First-principles data

DFT-r2SCAN predicts that lanthanum- and scandium-doped Pca2_1 Hf0.5Zr0.5O2 with the two dopants on 6.25% and 6.25% of the cation sites respectively and 3.12% of the O sites vacant for charge compensation (no applied stress, one SQS realization with cell contents Hf14Zr14La2Sc2O62) (remark: the polar phase is strongly distorted) has a mean static permittivity (at fixed strain) of 26.4, a static permittivity along the long axis a (at fixed strain) of 21.9, a static permittivity along b (at fixed strain) of 27.2 and a static permittivity along the polar axis c (at fixed strain) of 30.1. r²SCAN + T-matrix and Boltzmann transport predicts that a substitutional hafnium impurity at the magnesium site in magnesium oxide (MgO) (defect charge +2, carrier-phonon scattering not included) (remark: this method missed its lab check on dopants that give free carriers; the defect's scattering is probably a little low) has a lattice thermal conductivity at 300 K (1e17 defects/cm³) of 53.7 W/(m K), a lattice thermal conductivity at 300 K (1e18 defects/cm³) of 53.4 W/(m K), a lattice thermal conductivity at 300 K (1e19 defects/cm³) of 50.2 W/(m K), a lattice thermal conductivity at 300 K (1e20 defects/cm³) of 35.7 W/(m K) and a lattice thermal conductivity at 300 K (1e21 defects/cm³) of 13.3 W/(m K). r²SCAN+rVV10 predicts that a substrate-free Hf0.5Zr0.5O2 film 8 cation layers thick, cut parallel to the (100) plane of the tetragonal P42/nmc crystal (indexed with a = 3.6 Å, b = 3.6 Å, c = 5.2 Å, alternating Hf/Zr layers, coverage of 4 H2O per 37 Å² surface cell on each side) (remark: not checked against measurements; some molecules are loosely bound and turn easily; sensitive to the arrangement of H; the k-mesh can miss a band edge) has an ionisation energy (mean of both faces) of 7.34 eV, an electron affinity (mean of both faces) of 2.46 eV and a calculated band gap (counting any surface states) of 4.88 eV. RPBE on rescaled rev-vdW-DF2 geometries gives Cl-substituted W(110) (one host atom replaced in the top layer) (Cl shifts off the site during geometry optimization) (remark: the same calculation in rev-vdW-DF2 missed its lab check on pure metals) a substitution energy (Cl taken from gaseous HCl minus ½ H2, W returned to solid W) of -0.12 eV and a segregation energy (from the like site 4.4 Å deep, negative if this site is favored) of -5.61 eV. r²SCAN ΔSCF on r²SCAN+rVV10 geometries predicts that a surface Ti atom (bonded to 8 Si, and to S of the adsorbate; level with the adsorbate-free surface's top heavy atom) beside intact adsorbed H2S on clean C54 TiSi2(001) surface (θ = 0.64 nm⁻²) (remark: its lab check passed, but had no case like this; the thin slab distorts; the surface is metastable, as it has a lower form; its calibration, in a metal, may not carry over; at best metastable, as a reacted form is lower) has a core-level Ti 2p3/2 binding energy (from the Fermi level, calibrated to one measured line) of 453.85 eV. DFT-r2SCAN predicts that the gallium–vacancy pair moving on the lanthanum sublattice in hexagonal lanthanum oxide in P-3m1, #164 (path: the lowest for long-range travel within one plane, charge -3) (remark: a rival form or path lies close; not checked against measurements) has a migration barrier at a hydrostatic volume change of -1.5% of 1.566 eV, a migration barrier at a hydrostatic volume change of +1.5% of 1.427 eV, a migration barrier at -1% strain under uniaxial stress along [100] in the most favourable orientation of 1.476 eV and a migration barrier at +1% strain under uniaxial stress along [100] in the most favourable orientation of 1.496 eV. CCSD(T)//ωB97X-D3(BJ) predicts that the gas-phase dissociative electron attachment e⁻ + Rh(allyl) → Rh⁻ + allyl (remark: not checked against measurements; some of this molecule's thresholds have a large triples correction; an atom's spin-orbit lowering may be too small) has a thermochemical threshold energy at 0 K of 2.13 eV. DFT-PBEsol predicts that (Y, Al) co-substituted perovskite CaTiO3 (1 Y on Ca sites and 1 Al on Ti sites per 8 formula units) (P1, one SQS, σ_ij = 0, pseudocubic frame with a ≤ b ≤ c) (remark: the same calculation in PBEsol on the r2SCAN+rVV10 structure missed its lab check) has an optical permittivity along a of 5.89, an optical permittivity along b of 5.93 and an optical permittivity along c of 5.82. DFT-HSE06 predicts that a substitutional yttrium impurity at the zirconium site in zircon-type ZrSiO4 (most stable geometry for each charge state) (remark: the supercell may bias an open shell's anisotropy; not checked against measurements) has a transition level above the valence band top at a hydrostatic volume change of -1.5% (0/-1) of 0.262 eV, a transition level above the valence band top at a hydrostatic volume change of +1.5% (0/-1) of 0.296 eV, a transition level above the valence band top at -2% biaxial strain in the (001) plane (0/-1) of 0.312 eV, a transition level above the valence band top at +2% biaxial strain in the (001) plane (0/-1) of 0.240 eV, a transition level above the valence band top at -1% strain under uniaxial stress along [100] in the most favourable orientation (0/-1) of 0.293 eV and a transition level above the valence band top at +1% strain under uniaxial stress along [100] in the most favourable orientation (0/-1) of 0.277 eV. HSE06 ΔSCF predicts that an O atom (bonded to 1 Si at 1.65 Å and 2 In at 2.17 to 2.18 Å; 3.1 Å from the defect's centre; 0.1 Å into the amorphous InGaZnO4 from the interface) at an O vacancy with added N (charge +4; spin moment 1 μB; 0.4 Å into the amorphous SiO2 from the interface) in a stack of a-SiO2/a-InGaZnO4 stack (remark: atoms' shifts narrowly missed their lab check; one small model of the interface; the mean of any spin-split line; includes a wider rearrangement of the stack; atoms move off their sites; the passivant doesn't stay bonded at the defect) has a core-level O 1s binding-energy shift (relative to the mean line inside the amorphous InGaZnO4 without the defect) of 2.13 eV. harmonic transition-state theory on RPBE//rev-vdW-DF2 gives hydrogen loss from adsorbed Si3H8 (Si3H8* → SiH3SiHSiH3* + H*) on the Ni/Si-terminated NiSi(010) slab with bulk axes b < a < c (remark: the surface itself rearranges; a bond is so stretched that an adsorbate may be little more than its pieces; further bonds break past the saddle) a log10 of the backward rate constant in s⁻¹ (300 °C, per site at unit coverages) of 6.9. r²SCAN-D4//PBE0-D3(BJ) predicts that the gas-phase reaction Si5H12 + NH3 → Si(SiH3)3(NH2) + SiH4 (remark: not checked against measurements) has a reaction enthalpy at 298 K of -7.3 kJ/mol. a mean-field microkinetic model on optB88-vdW//rev-vdW-DF2 (worse than guessing on published processes) predicts that thermal ALD of Al3Sc on Al/Sc-terminated Al3Sc(111) from ScCp2Cl, then Al(CH3)3 (doses: 10 Pa for 2 s then 100 Pa for 10 s, with 5 s purges) (remark: this model missed its lab check; the model has no sink for the precursor's carbon, so any that stays limits growth; no growth of Al3Sc, with solid C favoured; that may be false, as this functional puts deposition too far uphill; not yet steady) has a net Al growth per cycle (300 °C) of 0.00 atoms/nm² and a net Sc growth per cycle (300 °C) of 0.00 atoms/nm². r²SCAN ΔSCF predicts that a complex of a substitutional germanium impurity at the silicon site and a substitutional carbon impurity at the nitrogen site in β-silicon nitride (charge -1, on the N site with 3 Si at 1.73 to 1.74 Å, atom: C with 2 Si at 1.73 Å and 1 Ge at 1.80 Å, part of the defect) (remark: such values missed their lab check) has a core-level C 1s binding-energy shift (relative to C on Si's site at charge 0) of -8.74 eV, an initial-state part of the C 1s shift (relative to C on Si's site at charge 0) of -8.40 eV and a final-state (screening) part of the C 1s shift (relative to C on Si's site at charge 0) of -0.34 eV. optB88-vdW//r²SCAN+rVV10 gives MoCl5 adsorbed on a full inhibitor layer of aniline (bound by aniline → C6H6N* + ½ H2; 2.0 per nm²), less one molecule per cell, on bare Co(0001) surface (supercell area of 1.47 nm²) (remark: not checked against measurements; its electronic state is in doubt) a molecular adsorption energy (negative if bound) of -4.17 eV. DFT (LDA) predicts that tetragonal (P42/nmc) Hf0.5Zr0.5O2 with Sc on 6.25% of the cation sites and compensating vacancies on 1.56% of the O sites (clamped to the polar phase's (111) plane at -2% biaxial strain, in its own lowest orientation, one quasi-random Hf15Zr15Sc2O63 cell) (remark: the same calculation in r2SCAN+rVV10 missed its lab check) has a mean static permittivity (at fixed strain) of 45.8, a static permittivity normal to the film (at fixed strain, with its fourfold axis at about 55° to the film's normal) of 65.8, a lowest principal static permittivity (at fixed strain) of 20.4, a middle principal static permittivity (at fixed strain) of 35.3 and a highest principal static permittivity (at fixed strain) of 81.7. PBEsol + transition-state theory with r²SCAN vibrations gives titanium trialuminide (Al3Ti) in I4/mmm, #139 (stoichiometric composition, Strukturbericht D0_22) (remark: the same calculation in r2SCAN missed its lab check on diffusion in compounds; a lower path may exist) a Arrhenius activation energy at 300 °C of the net-transport (not tracer) diffusivity of Al (along c) of 3.54 eV, a log10 of the net-transport (not tracer) diffusivity of Al in cm²/s at 100 °C (along c) of -48.2, a log10 of the net-transport (not tracer) diffusivity of Al in cm²/s at 300 °C (along c) of -31.5 and a log10 of the net-transport (not tracer) diffusivity of Al in cm²/s at 400 °C (along c) of -26.8. ωB97M-V/SMD//B3LYP-D4 predicts that the third transition state in the aqueous cleavage of the Si-Si bond of SiH(OSiH3)2-SiH3 (a cluster model of silicon's native oxide) by water (3 further explicit waters, in pure water, associative path; at this point: 2 H transfers) has an intrinsic atomic orbital charge on the central Si of 1.68 e and an intrinsic atomic orbital charge on the leaving Si of -0.11 e. r²SCAN+rVV10 predicts that initially bare InP(110), after adsorbing 2.7 Cl per nm² (1.47 nm² cell) (remark: a rebuilt layer, which a real surface needn't reach; from a provisional projection) has a mean ICOHP of the intact back bonds to P before the modification (surface In bonded to 1 Cl of the added atoms) of -4.71 eV and a mean ICOHP of the intact back bonds to P after the modification (surface In bonded to 1 Cl of the added atoms) of -4.49 eV. r²SCAN with HSE06 band edges predicts that a substitutional zinc impurity at the titanium site in rutile (titanium dioxide) (Δμ_i = 0 for all elements, relative to the elemental phases) (remark: not checked against measurements) has a formation energy with Fermi level in mid gap of 6.35 eV and a most stable charge with Fermi level in mid gap of -2 e. LAK on r²SCAN geometries predicts that a Zn atom (bonded to 4 O at 1.91 to 2.18 Å) in a-InGaZnO4 at a low density of 4.75 g/cm³ (quenched, defect-free, sample ID 7) (remark: such values missed their lab check; a learned potential made the glass) has a quadrupole coupling C_Q of ⁶⁷Zn of 26.4 MHz. DFT-HSE06 gives a vacancy of P beside a vacancy of P in the same plane in free-standing monolayer phosphorene (remark: depends on the cell's size; not checked against measurements) a formation energy when neutral (from black P) of 1.51 eV and a formation energy when neutral (with P from the monolayer itself) of 1.53 eV. r²SCAN+rVV10//rev-vdW-DF2 predicts that OSiO/RuSi(110) (CsCl-type, Ru/Si-terminated) (remark: the same calculation in rev-vdW-DF2 missed its lab check; the surface itself rearranges; a pose that displaces a surface atom is lower) has a formation energy (against H2O(g), SiH4(g) and H2(g)) of -1.62 eV. DFT-HSE06 predicts that F on O's site in amorphous In-Ga oxide (In:Ga = 1:1) (at an O site originally bonded to Ga at 1.88 Å, Ga at 1.90 Å, In at 2.18 Å) (remark: a learned potential made the glass; not checked against measurements; one site in one model; may include the glass's own relaxation) has a transition level below conduction band (+1/-1) of -0.66 eV.